First-principles data

(100)-oriented orthorhombic Ga₂STe₂ surface (Imm2, orthorhombic), 12.3-Å-thick slab by DFT-PBEsol → computed lowest direct band-gap energy E_dir 1.435 eV
(010)-oriented orthorhombic Ge₃O₄ surface (Pbam, orthorhombic), 8.4-Å-thick slab by DFT-PBEsol → computed lowest direct band-gap energy E_dir 1.896 eV
(101̄0)-oriented trigonal Sn₄Pb₂S₃Se₃ surface (P3̄m1, trigonal), 10.8-Å-thick slab by hybrid DFT (HSE06) → computed lowest direct band-gap energy E_dir 0.740 eV
rhombohedral InAsF₆ (R3̄, rhombohedral) by hybrid DFT (HSE06) → computed lowest direct band-gap energy E_dir 5.395 eV
(112̄0)-oriented rhombohedral Sn₂MgAs₂ surface (R3̄m, rhombohedral), 8.1-Å-thick slab by hybrid DFT (HSE06) → computed lowest direct band-gap energy E_dir 0.345 eV
(112̄0)-oriented trigonal ZnCdMg₂O₄ surface (P3m1, trigonal), 8.3-Å-thick slab by DFT-PBEsol → computed lowest direct band-gap energy E_dir 1.484 eV
SrZn2F6 (C2/m), (010) surface, 8.0 Å film by N12 → computed lowest direct band-gap energy E_dir 5.204 eV
(112̄0)-oriented trigonal IrLiCs₂Br₆ surface (P3̄m1, trigonal), 14.9-Å-thick slab by hybrid DFT (HSE06) → computed lowest direct band-gap energy E_dir 2.986 eV
(010)-oriented monoclinic Bi₂AgO₃F surface (P2₁/m, monoclinic), 5.3-Å-thick slab by HSEsol+SOC → computed lowest direct band-gap energy E_dir 2.989 eV
GaAl3BAs5 (Imm2), (010) surface, 7.7 Å film by DFT-PBEsol → computed lowest direct band-gap energy E_dir 0.746 eV
(112̄0)-oriented rhombohedral ScNaS₂ surface (R3̄m, rhombohedral), 5.6-Å-thick slab by DFT (r2SCAN) → computed lowest direct band-gap energy E_dir 1.651 eV
(100)-oriented orthorhombic SrHN surface (Cmcm, orthorhombic), 12.9-Å-thick slab by hybrid DFT (HSE06) → computed lowest direct band-gap energy E_dir 1.692 eV